Calculated properties

amorphous InGaZnO4 cooled from the melt at 3 K/ps, H that isn't a hydroxyl's at interstitial H (charge 0; with a neutral H atom or a hole on O) by HSE06 on r2SCAN geometries (remark: a learned potential made the glass; such forms are almost never the stable ones; most sites ionize in HSE06) => ¹H isotropic hyperfine coupling a_iso averaged over 13 sites 971 MHz, lowest isotropic hyperfine constant of ¹H across 13 sites 767 MHz, maximum ¹H Fermi contact term among 13 sites 1210 MHz, SD (1σ) of ¹H a_iso over 13 sites 134 MHz, isotropic ¹H hyperfine coupling (mean over the 3 sites where it's bonded to 1 Ga and 1 Zn) 968 MHz, isotropic ¹H hyperfine coupling (mean over the 3 sites where it's bonded to 1 Zn) 1036 MHz